Calculated properties

Calculations on ordered ZnS0.5Te0.5 (P3m1) (P3m1 order with 12% unlike pairs) with DFT-PBE yield a mass density of 4.910 g/cm^3, an avg. NN distance r_NN of 2.467 Å, a unit cell dimension a of 4.109 Å and a lattice constant c of 26.87 Å.
Calculations on Ti2La3N3O4 (Immm) with DFT-PBE yield a mass density of 6.342 g/cm^3, an avg. NN distance r_NN of 2.157 Å, a unit cell dimension a of 3.889 Å, a cell parameter along the b axis of 4.002 Å, a lattice constant c of 20.81 Å and a mean distance between the titanium site and the 6 closest atoms of 2.031 Å.
With DFT-PBEsol, we obtain for SnNi2Ag (Pmm2) a mass density of 9.999 g/cm^3, an avg. NN distance r_NN of 2.648 Å, a unit cell dimension a of 4.346 Å, a cell parameter along the b axis of 5.390 Å, a lattice constant c of 4.878 Å and a mean distance between the nickel site and the 12 closest atoms of 2.718 Å.
With PBE+D3(BJ), we obtain for GaCuF2Cl2 (P4mm) a mass density of 4.197 g/cm^3, an avg. NN distance r_NN of 2.163 Å and a unit cell dimension a of 3.456 Å.
In experiments on Se (P3121), the density is 4.82 g/cm³ (298 K) and a = 4.35, c = 4.96 Å (hexagonal (gray, γ), 291 K). Calculations on trigonal Se (P3121) with DFT-PBE yield a mass density of 4.425 g/cm^3, an avg. NN distance r_NN of 2.404 Å, a lattice constant c of 5.048 Å and a mean distance between the selenium site and the 2 closest atoms of 2.404 Å.
With DFT-PBE, we obtain for ordered MgS0.8Se0.2 (R3m) a mass density of 2.296 g/cm^3, an avg. NN distance r_NN of 2.474 Å, a unit cell dimension a of 4.065 Å, a lattice constant c of 49.85 Å and a mean distance between the magnesium site and the 4 closest atoms of 2.491 Å.
With rev-vdW-DF2, we obtain for ordered WTe1.75S0.25 (Cm) a mass density of 9.337 g/cm^3, an avg. NN distance r_NN of 2.656 Å, a unit cell dimension a of 28.71 Å, a cell parameter along the b axis of 3.487 Å, a lattice constant c of 6.032 Å and a conventional unit cell angle β of 102.0 deg.
Calculations on CsNaMnH6 (F-43m) with DFT-PBEsol yield a mass density of 2.537 g/cm^3, an avg. NN distance r_NN of 1.935 Å, a unit cell dimension a of 8.281 Å and a mean distance between the sodium site and the 12 closest atoms of 2.959 Å.